In4Rh5Ta in #123; DFT (r2SCAN); density of states at the Fermi level with spin-orbit coupling: 0.49 per eV per atom
AgGa5Se8 in #111; r²SCAN+rVV10; electron band mass: 0.17 mₑ
tetragonal MnO4V2 in #88; r²SCAN+U; electron band mass: 19.00 mₑ
Sr2NiZn in R3m; r²SCAN+rVV10; nearest-neighbour bond length d(Ni–Zn): 2.45 Å; nearest-neighbour bond length d(Sr–Ni): 3.18 Å; nearest-neighbour bond length d(Sr–Zn): 3.18 Å
AgGa2Sr5 in #140; DFT (r2SCAN); first-neighbor distance r(Ga–Ga): 2.53 Å; nearest-neighbour bond length d(Sr–Ga): 3.36 Å; nearest-neighbour bond length d(Sr–Ag): 3.55 Å
O8RaRe2 in #164; r²SCAN+rVV10 shifted to the HSE06 gap; long-wavelength index of refraction: 1.88; ε∞: 3.52; index of refraction at 589 nm: 1.92; Δn (long-wavelength limit): 0.002; birefringence Δn at 589 nm: 0.001; Abbe's number: 31
B12CaY in #123; DFT (r2SCAN); ε2 at 3 eV excluding the intraband (Drude) term: 5.5; ε2 at 5 eV excluding the intraband (Drude) term: 9.0
Ba3Ga2O8Y in #12; DFT (r2SCAN); average atomic basin volume of barium from Bader analysis: 24.5 Å^3; average atomic basin volume of yttrium from Bader analysis: 11.9 Å^3; average atomic basin volume of gallium from Bader analysis: 8.9 Å^3; average atomic basin volume of oxygen from Bader analysis: 15.7 Å^3
C2SSbSc4 in #187; DFT (r2SCAN); ε2 at 3 eV excluding the intraband (Drude) term: 7.9; ε2 at 5 eV excluding the intraband (Drude) term: 8.1
IrPdPt in P3m1; DFT (r2SCAN); mean atomic volume: 15 Å^3/atom
CuRuO4 in Pnc2; r²SCAN+U; resistivity–mean free path product along the worst axis: 146 ×10⁻¹⁶ Ω m²
LiSn2As3 in Cc; r²SCAN+rVV10; Vzz at the Li nucleus: -0.068 ×10²¹ V/m²; η of the EFG at Li: 0.93; unsigned quadrupole coupling constant (QCC) of Li: 0.066 MHz; highest ν_NQR(Li): 0.037 MHz
Cs2PdH2 in I4/mmm; r²SCAN+rVV10 shifted to the HSE06 gap; computed absorption threshold measured from the band-gap energy: 0.05 eV; direct absorption edge (α = 10 μm⁻¹): 2.24 eV; direct optical absorption coefficient α at λ = 589 nm: 0.00 per μm; ideal solar cell efficiency for a 0.5 μm thick absorber with direct absorption only: 19.8 %
La6BiAs2Te3 in C2/m; r²SCAN+rVV10; nearest-neighbour bond length d(La–As): 3.05 Å; nearest-neighbour bond length d(La–Te): 3.20 Å; nearest-neighbour bond length d(La–Bi): 3.21 Å
Ba2BN2F in Pnma; r²SCAN shifted to the HSE06 gap; long-wavelength index of refraction: 1.91; ε∞: 3.63; index of refraction at 589 nm: 1.96; Δn (long-wavelength limit): 0.138; birefringence Δn at 589 nm: 0.164; Abbe's number: 21
CuNaO2 in #12; r²SCAN shifted to the HSE06 gap; index of refraction at 589 nm along a principal axis tilted 11° from a: 1.66; refractive index at 589 nm at 43° to the c axis: 2.32; refractive index for 589 nm light polarised parallel to the b-axis: 2.69
BaP2Pd2Sr in #164; DFT (r2SCAN); unscreened Drude plasma frequency ħω_p: 4.58 eV; lowest unscreened intraband plasma energy over electric-field directions: 0.81 eV; lowest bulk plasmon energy: 3.25 eV; above-plasmon transparency window width: 0.00 eV; −ε′/ε″ (633 nm): 0.00; αs (opaque sample): 48 %
Y4Ni6Al23 in C2/m; DFT (r2SCAN); stiffness coefficient c11: 185 GPa; stiffness coefficient c12: 50.7 GPa; stiffness coefficient c13: 71.0 GPa; stiffness coefficient c22: 208 GPa; stiffness coefficient c23: 80.9 GPa; stiffness coefficient c33: 162 GPa
LaMg9Zn2 in #141; DFT (r2SCAN); Vzz at the La nucleus: -2.36 ×10²¹ V/m²; η of the EFG at La: 0.00; unsigned quadrupole coupling constant (QCC) of La: 11.7 MHz; highest ν_NQR(La): 2.52 MHz; Vzz at the Zn nucleus: -1.96 ×10²¹ V/m²; η of the EFG at Zn: 0.99
marcasite-type P2Ru; DFT (r2SCAN); first-neighbor distance r(P–P): 2.24 Å; nearest-neighbour bond length d(Ru–P): 2.36 Å
braggite (PdPt3S4); DFT (r2SCAN); B0: 155 GPa
Bi2IO4Tm in #123; GW (G0W0@r²SCAN) (remark: 4f levels left out); computed minimum direct band gap: 3.26 eV; quasi-particle pole strength at the valence band top: 0.79; quasiparticle residue at the bottom of the conduction band: 0.83
C14H12N4PbS2 in Pc; r²SCAN+rVV10; ⟨q_Bader⟩(Pb): 1.36 e; ⟨q_Bader⟩(C): 0.21 e; ⟨q_Bader⟩(N): -1.38 e; ⟨q_Bader⟩(H): 0.06 e; ⟨q_Bader⟩(S): 0.19 e
AsCrO6Tl in #5; hybrid DFT (HSE06); computed minimum direct band gap: 1.95 eV; computed Eg (with SOC): 1.95 eV